A substitutional chromium impurity at the silicon site in β-O₇Si₂Y₂ (with 25% chromium) was studied in r2SCAN, where its net spin moment of the cell equals 2 μB and its largest spin moment on one atom equals 1.585 μB.